Simulation summary

Calculations on Li7Zn2P (R3m, #160) with DFT-PBEsol yield a net magnetic moment μ of 0.00 μ_B/atom.